Computed values

[LDA on r2SCAN+rVV10 geometries] tetragonal Mn-doped BaTiO3 with the Mn_Ti–V_O pair sitting at its 180° (100) domain wall, with a and b clamped to SrTiO3, charge 0, defect at (0.5, 0.5, 0.5) and (0.5, 0.5, 0) of the non-polar parent's cell, one defect per 65 Å² of wall, wall moving held flat (remark: not checked against measurements; one structure has almost no gap; the spin state differs between the structures; the defect partly reverses its neighbours; may not be converged with the cell's length): ΔE‡ of the domain-wall step through the defect, easier direction = 0.149 eV, Ea for the wall step through the defect, harder direction = 0.154 eV, overall activation energy for the domain wall to cross the defect, easier direction = 0.418 eV, maximum cumulative energy rise as the domain wall passes the defect, harder direction = 0.436 eV
[HSE] O vacancy occupied by a single H atom in a-SnO2, mean over sites (remark: a learned potential made the glass; not checked against measurements): H incorporation energy per atom in the vacancy, referenced to H2 gas, charge 0 when empty and +1 when filled, Fermi level at the CBM (negative is favorable) = -0.60 eV, H incorporation energy per atom in the vacancy, referenced to H2 gas, charge +2 when empty and +1 when filled, Fermi level at the CBM (negative is favorable) = 0.29 eV
[r²SCAN] amorphous In-Zn oxide (In:Zn = 1:5), O atom (bonded to 4 Zn at 1.88 to 2.02 Å) (the lower in coupling of 2 such), defect-free, quenched sample 6 (remark: such values missed their lab check; a learned potential made the glass; the sign means little, as η is near 1): ¹⁷O quadrupolar coupling constant C_Q = -2.20 MHz, electric-field-gradient (EFG) asymmetry η = 0.96
[HSE06 on r2SCAN geometries] amorphous Ga-Zn-O with Ga:Zn = 5:1, O atom (bonded to 2 Ga and 1 Zn; 3.65 Å from the defect) at interstitial H (charge -1; as H on metal; nearest metals Zn at 1.7 Å, Ga at 1.7 Å, Ga at 2.6 Å, Ga at 2.6 Å and Ga at 3.3 Å) (remark: such values missed their lab check; a learned potential made the glass; usually not the lowest form at this charge): ¹⁷O quadrupolar coupling constant C_Q = 5.27 MHz
[LAK on r2SCAN geometries] amorphous In-Ga-O with In:Ga = 1:2, O atom (bonded to 1 In and 2 Ga; 3.53 Å from the defect) at interstitial H (charge -1; as H on metal; nearest metals Ga at 1.8 Å, In at 2.1 Å, In at 2.4 Å, In at 3.3 Å and Ga at 3.5 Å) (remark: such values missed their lab check; a learned potential made the glass; usually not the lowest form at this charge; includes a lasting rearrangement of the glass): ¹⁷O quadrupolar coupling constant C_Q = 4.92 MHz
[harmonic transition-state theory on RPBE//rev-vdW-DF2] Hf(NH)I4* + H* → Hf(NH)I3* + HI* on HfN(100) (Hf/N termination) (remark: a much lower path may exist; the path's real top is probably higher; only an estimate, as no saddle converged; a reactant or product has no intact minimum): log10(kf/s⁻¹) at 200 °C, per site at unit coverages = -10.2, log10(kf/s⁻¹) at 300 °C, per site at unit coverages = -6.1, log10(kf/s⁻¹) at 400 °C, per site at unit coverages = -3.2
[r2SCAN-D4/SMD//B3LYP-D4] bond-cleaving attack of water, assisted by NH3, on the Si–N bond of the SiON cluster model Si(OSiH3)2(NH2)-NHSiH3 in the aqueous phase, 3 further explicit waters, etchant at 1 mol/L, associative path (remark: this method missed its lab check; the change with temperature is unreliable; probably overstates the barrier, as another protonated group would leave first; ωB97M-V's Si-N barriers are far below those from measured etch rates): log10 of the reaction rate per bond in 1/s from the Eyring equation at 80 °C with 1 M etchant = 5.7
[DD-PBE0 on HSE06 geometries] anatase TiO2, Cr incorporated on the Ti sublattice, charge -1, spin 3/2, about D2d symmetry, nucleus: Cr with 6 O at 1.97 to 1.98 Å, part of the defect and with the most spin (remark: not checked against measurements): eQV_zz/h at the ⁵³Cr nucleus = 3.45 MHz
[HISS] N3≡Ga• dangling bond near the SiO2/GaN polar-face interfaces, 0.7 Å into the GaN from interface 1, the Ga face, (0001), of GaN against SiO2, total charge 0, reaction: among the atoms of Ga-H + HCl, a step that breaks Ga-H and O-H and forms Ga-Cl and H-H (remark: one path at one site in one model; not checked against measurements): E_rel of the initial state (ref. charge-neutral passivated site alone and free HCl) = -0.33 eV, product-state energy referenced to the isolated neutral passivated defect and gaseous HCl = -0.41 eV
[PBEsol on HSE06 geometries] wurtzite GaN (P63mc), Li on Ga's site next to O on N's site, charge +1, spin 1, about C1 symmetry, nucleus: Ga with 4 N at 1.93 to 1.95 Å, 1.95 Å from the atom with the most spin, the highest in isotropic coupling's size of 3 such (remark: the isotropic part lacks core polarization): isotropic hyperfine parameter a(⁶⁹Ga) = -35.8 MHz, axial hyperfine coupling constant b of ⁶⁹Ga (with A∥ = a + 2b) = 1.36 MHz
[r2SCAN+rVV10] HfO2:Sc (12.5 cat%) in the monoclinic P21/c phase with compensating V_O on 3.12% of sites, clamped to the polar phase's (001) plane at 0% biaxial strain, in its own lowest orientation, one quasi-random Hf28Sc4O62 cell: monoclinic angle β = 98.8 °, volume per cation = 34.03 Å³, average in-plane normal stress, (σ1 + σ2)/2, tension positive = -1.2 GPa
[r2SCAN on HSE06 geometries] GaAs, vacancy-Be pair (Vac_{As}–Be_{Ga}), charge +1, spin 1/2, about Cs symmetry, nucleus: Ga with 3 As at 2.40 to 2.41 Å, 4.22 Å from the atom with the most spin, mean of 2 alike (remark: this charge is never the stable one; the isotropic part lacks core polarization; in a test radical the isotropic part was over 25% off the all-electron value): isotropic hyperfine parameter a(⁶⁹Ga) = 25.9 MHz, axial hyperfine coupling constant b of ⁶⁹Ga (with A∥ = a + 2b) = 15.3 MHz
[DD-r2SCAN + one-dimensional multiphonon theory with HSE06 coupling] zircon-type ZrSiO4, N incorporated on the O sublattice, net spin 2 μB at charge +3 and 1 μB at charge +2, in a metastable form at charge +2 (remark: one charge is never the lowest (negative U); the same atoms are lower as another defect; one vibration describes it poorly; the repulsion is overstated; such values missed their lab check badly, and real capture can be far faster): direct MPE hole capture cross section at 300 K (initial charge +2) = 6.5e-22 cm²
[harmonic transition-state theory on RPBE//rev-vdW-DF2] H elimination from the cod ligand, Cu(hfac)(cod)* → Cu(cyclo[CCH2CH2CHCHCH2CH2CH])(hfac)* + H*, on Al-terminated θ-CuAl2(001) at a C2H5 precoverage of 3.8 nm⁻², 1.83 nm² cell, cod: 1,5-cyclooctadiene, hfac: hexafluoroacetylacetonate (remark: the barrier may be too high, as the path starts above the reactants' lowest state; the surface itself rearranges; the layer rearranges into a higher form than its reference, and a lower one may exist; may be too fast, as any rise to the separated fragments isn't counted): log₁₀ of the reaction probability per gas-surface collision at 300 °C, without blocking by the layer = -35.0
[GGA-PBEsol] rutile GeO2 (P42/mnm), Br migration by the interstitial mechanism, path: the lowest for long-range travel along one line, charge +1 (remark: not checked against measurements): diffusion barrier = 0.68 eV, migration volume (positive if pressure raises the barrier) = -0.5 Å³, rate of change of the diffusion barrier with equibiaxial tensile strain in the (001) plane = -29 meV/%, minimum strain derivative of the migration barrier over orientations, uniaxial stress along [100] (tensile strain positive) = -18 meV/%, max. dE_m/dε over orientations (uniaxial stress ∥ [100], tensile ε > 0) = 3 meV/%
[GGA-PBEsol] tetragonal P42/nmc phase of HfO2 with Mg on 3.12% of the cation sublattice, 1.56% of O sites vacant for charge compensation and a further 1.56% vacant without compensation, stress-free, one quasi-random Hf31MgO62 cell (remark: not checked against measurements; the tetragonal cell is distorted, and is tetragonal only on average; the cell is held, and may deform if free): ε∞ (mean) = 5.30
[HSE] Cu on Si's site near the interface of pseudomorphic Si0.75Ge0.25 on Si(001), 2.0 Å into the Si0.75Ge0.25 from interface 1, at a site bonded to 4 Si (remark: one site in one model): M_tot (spin) for charge state -2 = 1 μ_B, length of the shortest bond formed by the Cu atom, with Si, charge state -2 = 2.272 Å, atomic charge of Cu in the intrinsic atomic orbital basis, charge state -2 = 0.67 e, largest atomic Hirshfeld spin population, on Cu, charge state -2 = 0.20 μ_B
[HSE06 ΔSCF on r2SCAN geometries] a-InGaZnO (In:Ga:Zn = 1:4:1), Ga atom (neighbours O at 1.83, 1.85, 1.85 and 1.95 Å; nearest metal Ga at 3.07 Å), defect-free, quenched sample 7 (remark: not checked against measurements; a learned potential made the glass): Ga 2p BE shift vs. mean Ga BE of the defect-free film = 0.38 eV
[rev-vdW-DF2] Ru(tmm)(CO)3 adsorbed on Ru(10-15) precovered with 11.8 H per nm², 1.69 nm² cell, tmm: trimethylenemethane (remark: a ligand is bound by another atom than usual): Ru-O bond length of the adsorbed species = 2.35 Å
[HSE06-D3(BJ)//r2SCAN+rVV10] hydroxylated α-Al2O3(0001) slab carrying 15.3 bridging OH groups per square nanometre, reaction O-H* + Ge(OEt)4 → O-Ge(OEt)3* + EtOH (first ligand exchange), 1.37 nm² cell: calculated initial band gap Eg of the thin slab with its surface states = 5.60 eV, E_HOMO − E_vac of the slab before the reaction step = -6.36 eV, slab ε_LUMO referenced to the vacuum level (before reaction) = -0.76 eV, calculated electronic gap of the thin slab model with its surface states following the reaction and release of any volatile product = 5.43 eV, vacuum-referenced highest occupied level of the reacted slab once any volatile product has desorbed = -6.11 eV, position of the reacted slab's lowest empty electronic state relative to E_vac after release of any product gas = -0.68 eV
[binary-encounter-Bethe (BEB) theory on G0W0 levels//ωB97X-D3(BJ)] gaseous CoF4, name: cobalt tetrafluoride (remark: not checked against measurements): ⟨σ_ion v⟩ for Maxwellian electrons at kT_e = 2 eV = 1.7e-17 m³/s, ⟨σ_ion v⟩ for Maxwellian electrons at kT_e = 3 eV = 3.1e-16 m³/s, ⟨σ_ion v⟩ for Maxwellian electrons at kT_e = 5 eV = 3.8e-15 m³/s, ⟨σ_ion v⟩ for Maxwellian electrons at kT_e = 10 eV = 3.1e-14 m³/s
[HSE06 on r2SCAN geometries] a-InGaZnO (In:Ga:Zn = 2:1:3), O atom (bonded to 3 In and 1 Zn at 2.05 to 2.24 Å), defect-free, quenched sample 5 (remark: such values missed their lab check; a learned potential made the glass): ¹⁷O quadrupolar coupling constant C_Q = -2.35 MHz
[harmonic transition-state theory on RPBE//rev-vdW-DF2] the reaction iPr-amd* + H2O2* → HiPr-amd* + OOH* on Co(0001), HiPr-amd: N,N'-diisopropylacetamidine, iPr-amd: N,N'-diisopropylacetamidinate (remark: the path may rise further; only an estimate, as no saddle converged; a reactant or product has no intact minimum; further bonds break past the saddle): log10(kf/s⁻¹) at 200 °C, per site at unit coverages = 2.6, log10(kf/s⁻¹) at 300 °C, per site at unit coverages = 4.0, log10(kf/s⁻¹) at 400 °C, per site at unit coverages = 5.0
[r2SCAN+rVV10] shorted capacitor of polar (Pca21) Hf0.5Zr0.5O2 (001) on Ti-ended TiN(111) and under Ta(110), 8 cation planes thick, ordered alloy, rock-salt TiN and bcc Ta strained to fit the film, abrupt single-domain model, polarization counted from cubic fluorite (remark: not checked against measurements): lower principal strain of the bottom electrode to fit the film (positive if tensile) = 1.2 %, higher principal strain of the bottom electrode to fit the film (positive if tensile) = 1.4 %, lower principal strain of the top electrode to fit the film (positive if tensile) = -4.0 %, higher principal strain of the top electrode to fit the film (positive if tensile) = -2.2 %